DFT results

PBE0 gives Cs$_3$LuF$_6$ (space group Fm$\bar{3}$m) (on the lattice of Cs3ScF6) a theoretical smallest direct gap of 8.530 eV.
DD-r²SCANH gives ZnSc$_2$SnO$_6$ (space group R3) (on the lattice of ZnIn2SnO6) a theoretical smallest direct gap of 5.453 eV and a median energy of the optical transitions of 10.35 eV.
DD-r²SCANH gives strontium thioaluminate (SrAl$_2$S$_4$) (space group I422) a theoretical smallest direct gap of 5.765 eV.
PBEsol+D3(BJ) gives BaLaS$_2$F (space group P4/nmm) a theoretical smallest direct gap of 0.507 eV.
HSE06 gives GeSiO4 (space group I41md) (+1.5% biaxial strain in the (001) plane) a theoretical smallest direct gap of 5.108 eV.
HSE06 predicts that CeFeC2 (space group Cc) has a theoretical smallest direct gap of 0.523 eV.
TASK gives LiSr$_2$AuO$_4$ (space group P4/mmm) (-1% biaxial strain in the (001) plane) a theoretical smallest direct gap of 2.189 eV.
r²SCAN+rVV10 gives AuPS$_2$ (space group Pm) a theoretical smallest direct gap of 1.039 eV.
LDA gives vacancy-ordered double perovskite Cs2TeBr6 (space group Fm-3m) (+0.75% uniaxial strain along [001]) a theoretical smallest direct gap of 2.286 eV.
r²SCAN+D3(BJ) gives KHI$_2$ (space group R$\bar{3}$m) a theoretical smallest direct gap of 4.406 eV.
PBEsol predicts that ordered CdAl$_{1.5}$Ga$_{0.5}$Se$_4$ (space group C2) has a theoretical smallest direct gap of 1.886 eV.
evGW@r²SCAN gives Na2La2SbCl5 (space group I4/mmm) (at 1 GPa) a theoretical smallest direct gap of 0.230 eV.